Calculated properties

r²SCAN+rVV10 gives a-(Hf₀.₅₉Si₀.₃Zr₀.₁₁)O₂ (remark: a learned potential made the glass; this method failed its lab check; its conductivities tend to be low) a kAF (T = 300 K) of 0.704 W/m-K and a thermal diffusivity α at 300 K of 0.306 mm²/s.

r²SCAN with HSE06's shift gives amorphous Hf78Zr17Al5 oxynitride with 37% N (remark: a learned potential made the glass) a calculated Tauc gap of 3.547 eV and a RI at 633 nm of 2.407.